[PBEsol at r2SCAN's lattice] c-BN, complex of a hydrogen interstitial and magnesium on the boron site (H_i–Mg_B), charge -2, Cs symmetry: H-B bond distance at the defect site = 1.198 Å